First-principles data

crystal; symmetry; case; method; remark; result
In-Ga-Zn oxide (amorphous, 3:1:1 metal atomic ratio); -; "O atom (neighbours In at 2.03 Å (which has 5 O), In at 2.04 Å (5 O), In at 2.16 Å (6 O); 3.88 Å from the defect) at an O vacancy (charge 0; the missing O was bonded to 1 In and 2 Ga; nearest metals In at 1.4 Å, Ga at 1.8 Å, Ga at 2.3 Å, In at 3.5 Å and In at 3.5 Å), convolved with a 1 eV broadening function, energies calibrated on the observed peak of ZnO"; r²SCAN with a full core hole; "not checked against measurements; a learned potential made the glass; it may ionize in a larger cell"; "oxygen K-edge photoabsorption cross section at peak 1 of 3 0.85 Mb; X-ray absorption cross-section σ at the 2nd of 3 O K-edge peaks 0.68 Mb; σ_peak (O K-edge XAS, peak 3 of 3) 0.46 Mb"
IGZO; R3m, no. 160; Na_Ga; HSE06; -; off-centre displacement of the Na atom at charge 0 0.05 Å
clean (100) surface of copper; -; "surface Cu atom (bonded to 8 Cu, and to N of the adsorbate; 0.2 Å above the adsorbate-free surface's top heavy atom; one of 3 alike) beside the adsorbed product of the step N2H4 → NHNH2* + H* (N2H4 dissociates at a bond to H), 0.99 nm⁻² coverage"; r²SCAN+rVV10; the product may have lower forms; "smallest bonded Cu–Cu distance 2.50 Å; maximum bond distance r_max(Cu–Cu) 2.63 Å; r(Cu_surf–N_ads) 2.01 Å"
SiIN(C(CH3)(NCH3))(CH3)* → Me-amd* + SiI* on the Co/Si-terminated CoSi2(110) surface; -; Me-amd: N,N'-dimethylacetamidinate; harmonic transition-state theory on r²SCAN+rVV10//rev-vdW-DF2; the same calculation in rev-vdW-DF2 missed its lab check on barriers; "log10 k_f(200 °C) in s⁻¹ 10.2; log10 k_f(300 °C) in s⁻¹ 10.7; log10 k_f(400 °C) in s⁻¹ 11.1; log10 of the reverse reaction rate per site in s⁻¹ at unit coverages and 300 °C 3.0"
bare monoclinic WO3(001); -; reaction N2H4 → NHNH2* + H* (dissociative adsorption), in-plane supercell area 1.08 nm²; RPBE//r²SCAN+rVV10; "not checked against measurements; charge probably enters the slab's conduction band, so it's sensitive to the k-mesh and method"; reaction energy relative to the separated reactants 0.47 eV
2H-tungsten(IV) selenide; -; N_Se, net magnetization 1 μB (q = 0), 0 μB (q = -1); HSE06; such barriers missed their lab check, and real ones can be far lower; Marcus barrier for valence-band hole capture by the -1 charge state 0.82 eV
hydroxylated α-Al2O3(0001), with 15.3 bridging OH per nm²; -; reaction O-H* + Sn(OMe)4 → O-Sn(OMe)3* + MeOH (first ligand exchange), A_cell = 1.37 nm²; r²SCAN+rVV10; -; "energy of the slab's highest occupied state with respect to vacuum after reaction and desorption of any gaseous byproduct -6.15 eV; lowest unoccupied eigenvalue of the final-state slab (E_vac = 0, any gas-phase product removed) -1.06 eV; outward dipole moment change Δμ per cell after the reaction step, relative to the surface before it, excluding any gas-phase product -0.46 e Å"
platinum dialuminide; Fm-3m, no. 225; freestanding 1.25 nm thick membrane with (110) surface orientation, made, thickness of 6 atomic planes; PBEsol + non-self-consistent spin-orbit coupling on rescaled r²SCAN geometries; -; DOS at E_F 0.495 states/(eV atom)